Simulation summary

[rMS-RPBEl] Sc₃Cu₂Zn in P4/mmm, tetragonal: volume per atom = 17.9 Å3/atom
[DFT (LDA)] Y6C3Se2S in C2/m, +1.5% biaxial strain in the (001) plane, other dimensions held: computed E_gap = 0.00 eV